{"formula": "PdSeS", "sg": "P2₁2₁2₁", "xc": "r2SCAN+rVV10", "volume [Å³ per atom]": 20.5}
{"formula": "TlCoCl4", "sg": "P-1", "xc": "r2SCAN+U+rVV10", "sizes of spin moments (with spin-orbit coupling, Co) [μB]": 2.83, "sizes of spin moments (with spin-orbit coupling, Cl) [μB]": 0.16}
{"formula": "tantalum dioxychloride", "sg": "Cmcm", "xc": "r2SCAN+rVV10", "bulk over shear modulus": 1.56, "longitudinal sound speed [km/s]": 4.37, "transverse sound speed [km/s]": 2.57, "mean sound speed [km/s]": 2.85, "Debye temperature [K]": 338, "minimum lattice thermal conductivity [W/(m K)]": 0.84}
{"formula": "Fe₃YBa₄O₁₂", "sg": "P-1", "xc": "r2SCAN+U", "volume [Å³ per atom]": 14.2}
{"formula": "SnVY", "sg": "P4/nmm", "xc": "r²SCAN", "energy of formation [eV per atom]": -0.46}
{"formula": "Sc₆Ge₂P₃Se", "sg": "C2/m", "xc": "r²SCAN", "plasma frequency [eV]": 2.84, "rms Fermi velocity [×10⁵ m/s]": 4.94, "resistivity times mean free path [×10⁻¹⁶ Ω m²]": 31.5, "lowest plasma frequency [eV]": 2.12, "highest plasma frequency [eV]": 3.61, "resistivity times mean free path along best axis [×10⁻¹⁶ Ω m²]": 18.7}
{"formula": "RhFeTa₂", "sg": "P4/mmm", "xc": "r²SCAN", "reflectance (450 nm) [%]": 53, "reflectance (550 nm) [%]": 52, "reflectance (633 nm) [%]": 54, "reflectance (650 nm) [%]": 55}
{"formula": "PtTiSc₂N", "sg": "P4/mmm", "xc": "r²SCAN", "mean Bader basin volume (Sc) [Å³]": 10.3, "mean Bader basin volume (Ti) [Å³]": 10.9, "mean Bader basin volume (Pt) [Å³]": 33.4, "mean Bader basin volume (N) [Å³]": 12.4}